First-principles data

r2SCAN predicts that Ti₅B₄C₃ (P3̄m1) has a Young modulus of 529 GPa.
r2SCAN gives MgRhIn (P4₂/mmc) a Young modulus of 129 GPa.